DFT results

L12 PtNi3 [Pm-3m], (111) surface, 8.3 Å film by DFT (LDA) → surface energy 2.30 J m-2
Ti5Pd [Cmmm, #65], (100) face, 6.6 Å slab by DFT-PBEsol → surface energy 1.99 J m-2
BaNiSi [Cmce, #64], (001) face, 3.8 Å slab by BEEF-vdW (remark: doubtful: it includes the strain energy of another functional's geometry) → surface energy 0.96 J m-2
Y3Ir2AgIn3 [P-62m], (10-10) surface, 19.7 Å film by optB88-vdW (remark: doubtful: it includes the strain energy of another functional's geometry) → surface energy 1.37 J m-2
BaGeOsO6 [P312, #149], (11-20) face, 5.2 Å slab by vdW-DF (remark: doubtful: it includes the strain energy of another functional's geometry) → surface energy 0.43 J m-2
TiRu3P2 [Pmc21, #26], (010) face, 13.6 Å slab by DFT-PBEsol → surface energy 2.53 J m-2
Ti2Ru [I4/mmm, #139], (100) face, 4.6 Å slab by PET-OMat-S (machine-learned potential) → surface energy 2.52 J m-2
AuAlS2 [C2/c, #15], (001) face, 8.8 Å slab by PET-MAD-S 1.6 (machine-learned potential) → surface energy 0.37 J m-2
rock-salt SnSe [Fm-3m], (110) surface, 12.6 Å film by MACE-MPA-0 (machine-learned potential) → surface energy 0.18 J m-2
ScIrAl2 [Cmcm], (001) surface, 10.5 Å film by DFT-HSE06 (remark: doubtful: it includes the strain energy of another functional's geometry) → surface energy 1.70 J m-2
V2WRh [P4/mmm], (110) surface, 8.6 Å film by HISS+SOC (remark: doubtful: it includes the strain energy of another functional's geometry) → surface energy 2.77 J m-2
VMnGa [I4mm, #107], (110) face, 12.6 Å slab by DFT-r2SCAN → surface energy 1.79 J m-2
Co3Ni2Al5 [P4/mmm, #123], (110) face, 8.0 Å slab by DFT-r2SCAN → surface energy 2.18 J m-2
Ni2AgCuIn8 [P422, #89], (110) face, 13.9 Å slab by DFT-PBEsol → surface energy 0.75 J m-2
Mo3Al2C [P4132, #213], (001) face, 5.1 Å slab by r2SCAN+SOC (remark: doubtful: it includes the strain energy of another functional's geometry) → surface energy 2.62 J m-2
Au2CuZn4 [R-3m, #166], (0001) face, 6.8 Å slab by BLYP (remark: doubtful: it includes the strain energy of another functional's geometry) → surface energy 0.55 J m-2